DFT results

the product complex of the gas-phase abstraction AlF3 + H → AlF2 + HF, doublet; ωB97X-D3(BJ); Al-F internuclear distance for the bond broken in going from reactants to products: 2.12 Å; Mayer bond order for the aluminum–fluorine bond that undergoes cleavage in the reaction: 0.31; r(H–F) for the bond made in the reaction: 0.95 Å; Mayer bond order for the hydrogen–fluorine bond established in the course of the reaction: 0.88
dissociative electron attachment to gas-phase MoCl4(OH) forming OH⁻ and MoCl4; PBE0-D3(BJ)//ωB97X-D3(BJ) (remark: not checked against measurements); Eth (thermochemical, 0 K): 0.85 eV